Calculated properties

Ti35Al14C21P in R3, no spin by r2SCAN → D_calc 4.16 g/cc, E_coh 6.14 eV atom⁻¹, N(EF) 0.337 per eV per atom